[r2SCAN+U+rVV10] CoAuF6 (space group P-1), (010) surface, ending in F over F and F: vertical relaxation of surface fluorine (negative towards the centre of the slab) = -0.01 Å
[r²SCAN] CaRhO3 (space group Cmcm), (011) face, 2 O termination above O: vertical relaxation of surface oxygen (negative towards the centre of the slab) = -0.05 Å
[r2SCAN+U] MnSe2O5 (space group C2/c), (001) face, Se termination above O: vertical relaxation of surface selenium (negative towards the centre of the slab) = 0.12 Å
[r²SCAN] CdAl4O7 (space group C2/c), (111) face, Cd termination above Al: vertical relaxation of surface cadmium (negative towards the centre of the slab) = -0.09 Å